Simulation summary

At the r²SCAN level, an O atom (bonded to 1 In and 2 Ga; 3.09 Å from the defect) at interstitial H (charge -1; as a hydroxyl; nearest metals Ga at 2.5 Å, Zn at 2.7 Å, In at 2.8 Å, In at 3.1 Å and In at 3.1 Å) in low-density amorphous InGaZnO4 (4.75 g/cm³) (remark: such values missed their lab check; a learned potential made the glass; metals trap two of the electrons, and in HSE06 such forms are almost never as stable as charge +1; includes a lasting rearrangement of the glass) shows a NQCC C_Q for ¹⁷O of 5.88 MHz and an EFG asymmetry parameter η of 0.31.
According to HISS, Mg on Si's site next to Sn on Si's site in α-quartz SiO2 (P3221) (net spin 1 μB at charge +1 and 0 μB at charge 0) (remark: it has rearranged away from the named sites; the same atoms are lower as another defect; such values missed their lab check) has a relaxation energy in charge state +1, from the equilibrium geometry of charge state 0 of 1.98 eV, a Huang–Rhys factor for lattice relaxation after the charge-state change 0 → +1, evaluated in charge state +1 of 60, an effective phonon frequency ħΩ for charge state +1 in the +1/0 configuration coordinate diagram of 29 meV, a relaxation energy in charge state 0, from the equilibrium geometry of charge state +1 of 2.04 eV, a Huang–Rhys factor for lattice relaxation after the charge-state change +1 → 0, evaluated in charge state 0 of 51 and an effective phonon frequency ħΩ for charge state 0 in the +1/0 configuration coordinate diagram of 35 meV.